Simulation summary

DD-PBE0 on HSE06 geometries gives the aluminum-chromium pair (Al_Si–Crᵢ) in diamond cubic silicon (charge 0, spin 5/2, about C3v symmetry, nucleus: Si with 4 Si at 2.32 to 2.36 Å, 4.83 Å from the atom with the most spin, mean of 3 alike) (remark: the isotropic part lacks core polarization) an isotropic ²⁹Si hyperfine parameter A_iso of -5.72 MHz and an anisotropic part b of the silicon-29 hyperfine interaction (where A∥ = a + 2b) of -0.40 MHz.
ωB97M-V//r²SCAN+rVV10 predicts that the reaction Sc* + F* + C2H6(g) → Sc(C2H5)* + HF(g) at a top Sc atom (originally bonded to 5 F) on ScF₃(100) at its fivefold site (1.62 nm^2 surface supercell) (remark: not checked against measurements) has a ligand uptake energy (negative = exothermic) of 2.91 eV.